Computed values

Compound & Space group & System & Functional & Remark & Result \\
\hline
titanium(IV) sulfide & P6_3/mmc, hexagonal & - & PBE+D3(BJ) & doubtful & D(E) averaged from about 0.2 eV below to about 0.2 eV above EF 0.287 states/eV per atom \\
NbWAl6 & P4/mmm, tetragonal & under 16 GPa pressure & PBEsol & - & D(E) averaged from about 0.2 eV below to about 0.2 eV above EF 0.407 states/eV per atom \\
FePd3Ni3Al & P-4m2, tetragonal & - & SCAN & - & D(E) averaged from about 0.2 eV below to about 0.2 eV above EF 0.520 states/eV per atom; spin polarization near EF -53.64 %; max. atomic spin moment ms 3.406 Bohr magnetons \\
Ti3MoSi4 & Pmmm & -2.25% biaxial strain in the (010) plane, other dimensions held & PBEsol & - & D(E) averaged from about 0.2 eV below to about 0.2 eV above EF 0.582 states/eV per atom; E(ε) − E(0) 20.91 meV atom⁻¹; average in-plane normal stress (+ tensile, − compressive) -11.07 GPa \\
TaZrSe3Te & P3m1, trigonal & lattice parameters set to TaMoSe3Te values & PBEsol & - & D(E) averaged from about 0.2 eV below to about 0.2 eV above EF 0.741 states/eV per atom \\
K2TaNbS6 & P4/m & at 6 GPa & PBEsol & - & D(E) averaged from about 0.2 eV below to about 0.2 eV above EF 0.254 states/eV per atom \\
V2AlC MAX phase & P63/mmc & at 3 GPa & PBEsol & - & D(E) averaged from about 0.2 eV below to about 0.2 eV above EF 0.534 states/eV per atom \\
Zn2SSe & P4/mmm, tetragonal & - & PBEsol & - & D(E) averaged from about 0.2 eV below to about 0.2 eV above EF 0.224 states/eV per atom; Voigt–Reuss–Hill shear modulus 43.61 GPa; polycrystalline Young's modulus (Hill) 112.6 GPa; stiffness matrix element C11 144.0 GPa; stiffness matrix element C12 65.43 GPa; stiffness matrix element C13 61.73 GPa \\
VGe3 & Pm-3n, cubic & - & PBEsol & - & D(E) averaged from about 0.2 eV below to about 0.2 eV above EF 0.550 states/eV per atom; max. atomic spin moment ms 1.359 Bohr magnetons \\
TaWCN & Pmm2, orthorhombic & - & PBEsol & - & D(E) averaged from about 0.2 eV below to about 0.2 eV above EF 0.085 states/eV per atom \\
ZrTiSe4 & I-4m2 & - & LDA & - & D(E) averaged from about 0.2 eV below to about 0.2 eV above EF 0.291 states/eV per atom \\
Y2GaPb2As & Amm2 & - & r2SCAN & - & D(E) averaged from about 0.2 eV below to about 0.2 eV above EF 0.369 states/eV per atom \\
TiPt2SeTe5 & P3m1 & on the lattice of HfPt2SeTe5 & PBE+D3(BJ) & - & D(E) averaged from about 0.2 eV below to about 0.2 eV above EF 0.429 states/eV per atom; spin polarization near EF 53.95 %; max. atomic spin moment ms 0.368 Bohr magnetons \\
CoNiCuSn & P2_1/m, monoclinic & - & vdW-DF-cx & - & D(E) averaged from about 0.2 eV below to about 0.2 eV above EF 1.006 states/eV per atom; spin polarization near EF -48.37 %; max. atomic spin moment ms 1.147 Bohr magnetons \\
IrAgCd4Ga2 & R3m, rhombohedral & - & PBE & - & D(E) averaged from about 0.2 eV below to about 0.2 eV above EF 0.398 states/eV per atom \\
Ga3AlN2As2 & Cmm2, orthorhombic & - & PBE & - & D(E) averaged from about 0.2 eV below to about 0.2 eV above EF 0.125 states/eV per atom \\
WMoGe2Si2 & Amm2, orthorhombic & (001) in-plane biaxial strain of +1% & PBEsol & doubtful & D(E) averaged from about 0.2 eV below to about 0.2 eV above EF 0.148 states/eV per atom \\
NaAgO & P4/mmm, tetragonal & - & PBE & doubtful & D(E) averaged from about 0.2 eV below to about 0.2 eV above EF 0.082 states/eV per atom \\
Sc2CrN2O2 & P-6m2, hexagonal & - & PBEsol & - & D(E) averaged from about 0.2 eV below to about 0.2 eV above EF 0.158 states/eV per atom; spin polarization near EF -22.14 %; max. atomic spin moment ms 1.381 Bohr magnetons \\
NbO & Pm-3m & - & r2SCAN+rVV10 & - & D(E) averaged from about 0.2 eV below to about 0.2 eV above EF 0.331 states/eV per atom \\
TaW2Mo2C5 & P3m1 & at 6 GPa & PBE & - & D(E) averaged from about 0.2 eV below to about 0.2 eV above EF 0.280 states/eV per atom \\
FeNiO2 & P4/mmm & -2.25% biaxial strain in the (001) plane, other dimensions held & PBEsol & - & D(E) averaged from about 0.2 eV below to about 0.2 eV above EF 1.024 states/eV per atom; average electron speed at the Fermi level 2.088 10⁵ m/s; spin polarization near EF -47.66 %; max. atomic spin moment ms 3.682 Bohr magnetons; E(ε) − E(0) 13.64 meV atom⁻¹; average in-plane normal stress (+ tensile, − compressive) -10.57 GPa \\
CdSnS2 & P4mm, tetragonal & - & revTPSS & doubtful & D(E) averaged from about 0.2 eV below to about 0.2 eV above EF 0.112 states/eV per atom \\
TiBiRu2O6 & R3, rhombohedral & (11-20) in-plane biaxial strain of +2% & PBEsol & - & D(E) averaged from about 0.2 eV below to about 0.2 eV above EF 0.505 states/eV per atom; spin polarization near EF -51.05 %; max. atomic spin moment ms 0.447 Bohr magnetons; E(ε) − E(0) 3.052 meV atom⁻¹; average in-plane normal stress (+ tensile, − compressive) 2.892 GPa \\